Computed values

| compound | space group | functional | remark | E_f [eV atom⁻¹] |
|---|---|---|---|---|
| trigonal SrTaSbO6 | P312, #149 | HSE06 | - | -2.5 |
| monoclinic ordered Ag2Al0.5Ga0.5BS4 | C2, #5 | MACE-MPA-0 (machine-learned potential) | - | -0.4 |
| rhombohedral SnPd3Te6 | R3m, #160 | r2SCAN | doubtful: it includes the strain energy of another functional's geometry | -0.3 |
| tetragonal MnCoN2 | I-42d, #122 | PBEsol | - | -0.3 |